Interstitial H diffusion in BN (zinc-blende, +1 charge state) was studied in RPA+ on r2SCAN's orbitals (remark: this method missed its lab check), where its migration energy barrier for 3D percolation equals 0.39 eV.
Within r2SCAN+rVV10 with HSE06 band edges, interstitial In in Ba3In2P4 (C2/c) (in the growth that favours it most) (remark: further charges may be stable) is found to have a formation energy (charge +3, Fermi level at VBM) of -0.29 eV, a formation energy (charge +2, Fermi level at VBM) of 0.39 eV, a formation energy (charge +1, Fermi level at VBM) of 1.04 eV, a formation energy (charge 0, Fermi level at VBM) of 2.44 eV and a formation energy (charge -1, Fermi level at VBM) of 4.04 eV.
Within r2SCAN, Ir$_{4}$Sr$_{7}$O$_{19}$ (P$\bar{1}$, no. 2) is found to have a mean atomic volume of 13.1 Å3/atom.
A (0001) slab of ZnB₉N (R3̄m) (terminated by Zn over 3 B, from the bulk band edges) was studied in HSE06, where its conduction band minimum below the vacuum level equals 3.92 eV.
Within r2SCAN+rVV10, a (011) slab of OsK$_{2}$COBr$_{5}$ (Pnma, no. 62) (O termination above KBr, from the bulk band edges) is found to have a valence band maximum below the vacuum level of 6.07 eV.
A (0001) slab of Ti$_{3}$N (P6$_{3}$22, no. 182) (half a layer of N termination above 3 Ti) was studied in r2SCAN, where its E$_{vac}$ − E$_{F}$ equals 4.62 eV.
Zn-site Li (Li$_{\mathrm{Zn}}$) in ordered ZnSe$_{0.5}$S$_{0.5}$ (P3m1, no. 156) (at (0, 0, 0), Wyckoff 1a) was studied in HSE06, where its (0/-1) level relative to the valence band maximum equals 0.13 eV and its (0/-1) level's depth below the conduction band minimum equals 2.53 eV.
Nd-site Zr (Zr$_{\mathrm{Nd}}$) in beta-Mo$_{2}$NdRbO$_{8}$ was studied in r2SCAN with HSE06 band edges (remark: further charges may be stable; 4f levels left out), where its (+1/0) level relative to the valence band maximum equals 4.32 eV and its (+1/0) level's depth below the conduction band minimum equals 0.82 eV.
Within r2SCAN, a dilute Si solute in Co3GaAl3 (R-3m) (remark: it replaces Ga) is found to have a ΔH$_{soln}$ (at solute saturation) of -0.16 eV and a volume change of -2.8 Å³ per solute atom.
Within DD-RSH-CAM, a H interstitial (H$_{\mathrm{i}}$) in SnGa$_{4}$S$_{7}$ (Pc, no. 7) is found to have a (+1/-1) level relative to the valence band maximum of 2.44 eV and a (+1/-1) level's depth below the conduction band minimum of 1.34 eV.
Within HSE06, a (001) slab of Ga(SO₄)F (C2/c) (terminated by half a plane of Ga over O, from the bulk band edges) is found to have a valence band maximum below the vacuum level of 10.66 eV.
A vacancy of N next to interstitial H in Si2N2O (Cmc21) was studied in r2SCAN (remark: v_N–H_i can rearrange into a lower defect; v_N can rearrange into a lower defect), where its binding energy (> 0 is attractive) for (V$_{\mathrm{N}}$–H$_{\mathrm{i}}$)$^{+2}$ formed from V$_{\mathrm{N}}^{+1}$ + H$_{\mathrm{i}}^{+1}$ equals -0.16 eV and its binding energy (> 0 is attractive) for (V$_{\mathrm{N}}$–H$_{\mathrm{i}}$)$^{-2}$ formed from V$_{\mathrm{N}}^{-1}$ + H$_{\mathrm{i}}^{-1}$ equals 0.39 eV.